First-principles data

DFT-HSE06 gives Ga4Pd2PtBa [R-3m] an electronic density of states near the Fermi level (within about 0.4 eV) of 0.292 states/eV per atom.
DFT (LDA) predicts that Ga2AgCuV4 [Pm] has an electronic density of states near the Fermi level (within about 0.4 eV) of 0.743 states/eV per atom.
SOGGA11 predicts that neutral oxygen at an interstitial site in CuPd2Fe [P4/mmm] (supercell of 32 atoms) has an electronic density of states near the Fermi level (within about 0.4 eV) of 0.722 states/eV per atom, an electron spin polarization in an energy window around EF of -39.25 %, a net spin magnetic moment per cell of 27.56 μ_B and a maximum local spin moment of 2.886 μ_B.
BEEF-vdW gives Ga4Ni3CoY2 [P-4m2] an electronic density of states near the Fermi level (within about 0.4 eV) of 0.703 states/eV per atom.
DFT-PBEsol gives a neutral Ru-on-W antisite in WRu3Ge4 [R3] (32-atom cell) an electronic density of states near the Fermi level (within about 0.4 eV) of 0.619 states/eV per atom.
r2SCAN-L gives magnesium on the iridium site in IrCr3 [Pm-3n] (25% Mg substitution) an electronic density of states near the Fermi level (within about 0.4 eV) of 1.218 states/eV per atom.
HSEsol predicts that AgNi4Zr [F-43m] has an electronic density of states near the Fermi level (within about 0.4 eV) of 0.403 states/eV per atom.
SOGGA gives Ta3AsP2 [P-6m2] an electronic density of states near the Fermi level (within about 0.4 eV) of 0.179 states/eV per atom.
r2SCAN+SOC predicts that scandium on the yttrium site (site 1 of 3) in AgY5 [P4/mmm] (1-in-20 replacement) has an electronic density of states near the Fermi level (within about 0.4 eV) of 1.450 states/eV per atom.
optPBE-vdW gives Ge substituting for Ga in MgPd2Ga [P63/mmc] (1 in 8) an electronic density of states near the Fermi level (within about 0.4 eV) of 0.395 states/eV per atom.
DFT-HSE06 predicts that iridium on the niobium site (5-fold site) in γ-Nb4N3 (1-in-20 replacement) has an electronic density of states near the Fermi level (within about 0.4 eV) of 0.338 states/eV per atom.
DFT-PBEsol predicts that a neutral Al vacancy in GaAlNAs [P2221] (32-atom cell) has an electronic density of states near the Fermi level (within about 0.4 eV) of 0.210 states/eV per atom.
DFT (LDA) predicts that Ca5Si2Bi [Fmmm] has an electronic density of states near the Fermi level (within about 0.4 eV) of 0.355 states/eV per atom.
DFT-r2SCAN predicts that neutral oxygen at an interstitial site in CoFe3 [I4/mmm] (supercell of 32 atoms) has an electronic density of states near the Fermi level (within about 0.4 eV) of 0.450 states/eV per atom, an electron spin polarization in an energy window around EF of -31.50 %, a net spin magnetic moment per cell of 76.95 μ_B and a maximum local spin moment of 2.831 μ_B.
HISS gives a neutral palladium interstitial in Sn4PdPt [P4/mmm] (supercell of 24 atoms) an electronic density of states near the Fermi level (within about 0.4 eV) of 0.315 states/eV per atom.
DFT-HSE06 gives a neutral copper vacancy (next to 8 Cu and 4 Pd) in Cu5Pd4 [Immm] (supercell of 27 atoms) an electronic density of states near the Fermi level (within about 0.4 eV) of 0.323 states/eV per atom.
DFT-HSE06 predicts that a neutral aluminum vacancy (next to 8 Al and 2 Ru) in Al11RuY [P-1] (supercell of 26 atoms) has an electronic density of states near the Fermi level (within about 0.4 eV) of 0.331 states/eV per atom.
DFT-r2SCAN predicts that a neutral niobium vacancy (site 2 of 4) in IrWNb6 [Amm2] (supercell of 32 atoms) has an electronic density of states near the Fermi level (within about 0.4 eV) of 0.697 states/eV per atom.
rVV10 gives a neutral aluminum interstitial in AlSbSe4 [C2/m] (supercell of 36 atoms) (remark: doubtful: it relaxed to a cell whose proportions differ from the given one's by over 8%) an electronic density of states near the Fermi level (within about 0.4 eV) of 0.397 states/eV per atom.
HSE12s gives iron on the cobalt site in Al3CoRu2 [I4/mmm] (25% Fe substitution) (remark: doubtful) an electronic density of states near the Fermi level (within about 0.4 eV) of 0.254 states/eV per atom.
Experimentally, CoS2 (Pa-3) has an ordered moment of 0.9 μB (pyrite type, for Co, neutron diffraction and NMR). rSCAN gives CoS2 (cobalt disulphide) [Pa-3] an electronic density of states near the Fermi level (within about 0.4 eV) of 0.312 states/eV per atom, an electron spin polarization in an energy window around EF of 99.97 % and a maximum local spin moment of 1.045 μ_B.
BEEF-vdW gives YCo4Sn2Ge4 [I-42m] an electronic density of states near the Fermi level (within about 0.4 eV) of 0.508 states/eV per atom.
r2SCAN-L gives SnGe4C [I-4m2] an electronic density of states near the Fermi level (within about 0.4 eV) of 0.196 states/eV per atom.
r2SCAN+rVV10 gives FeSb2O6 [P4_2/mnm] an electronic density of states near the Fermi level (within about 0.4 eV) of 0.147 states/eV per atom, an electron spin polarization in an energy window around EF of -81.86 % and a maximum local spin moment of 3.668 μ_B.
DFT-r2SCAN predicts that Sb substituting for Ga in Ta2GaC MAX phase [P63/mmc] (1 in 8) has an electronic density of states near the Fermi level (within about 0.4 eV) of 0.371 states/eV per atom.
DFT-HSE06 gives sodium on the aluminum site in purple plague (gold dialuminide) [Fm-3m] (12.5% Na substitution) an electronic density of states near the Fermi level (within about 0.4 eV) of 0.294 states/eV per atom.
r2SCAN+SOC predicts that tantalum on the hafnium site in Zr3Hf2Sb3 [P6_3/mcm] (1-in-8 replacement) has an electronic density of states near the Fermi level (within about 0.4 eV) of 0.764 states/eV per atom.
DFT-HSE06 gives gallium on the zinc site in Zn4Pt3Rh [P4/mmm] (1-in-16 replacement) (remark: doubtful: the cells may differ in a second way, such as a distortion that only some of them made, so their differences needn't come from the stated change) an electronic density of states near the Fermi level (within about 0.4 eV) of 0.205 states/eV per atom.
DFT-HSE06 gives Zn6Y2Ge3 [P31m] an electronic density of states near the Fermi level (within about 0.4 eV) of 0.135 states/eV per atom.
DFT-r2SCAN predicts that ordered WRu3Si0.5Ge1.5 [I4mm] has an electronic density of states near the Fermi level (within about 0.4 eV) of 0.442 states/eV per atom and a mixing enthalpy with respect to P4/mmm WRu3Si2 and P4/mmm WRu3Ge2 of 9.154 meV per atom.
DFT-PBEsol predicts that a neutral nitrogen vacancy (next to 6 Hf) in VHf2N3 [P-3m1] (supercell of 24 atoms) (remark: doubtful) has an electronic density of states near the Fermi level (within about 0.4 eV) of 0.496 states/eV per atom, an electron spin polarization in an energy window around EF of 19.20 %, a net spin magnetic moment per cell of 1.2 μ_B and a maximum local spin moment of 1.078 μ_B.
DFT-r2SCAN predicts that CoHfSi [Pnma] has an electronic density of states near the Fermi level (within about 0.4 eV) of 0.638 states/eV per atom.